DFT results

formula  system  theory  remark  Ru 3d5/2 binding energy shift relative to the substrate peak [eV]  initial-state component of the Ru 3d5/2 binding energy shift with respect to the substrate line [eV]  core-hole screening contribution to the Ru 3d5/2 BE shift relative to the substrate signal [eV]
clean RuAl(110) slab  surface Ru atom (bonded to H, 6 Al and 4 Ru; 0.1 Å above the adsorbate-free surface's top heavy atom; one of 2 alike) beside intact adsorbed SiMe3(NHSiMe3), surface coverage 1.00 nm⁻²  r2SCAN ΔSCF on r2SCAN+rVV10 geometries  its lab check passed, but had no case like this; at best metastable, as a reacted form is lower  -0.06  0.05  -0.11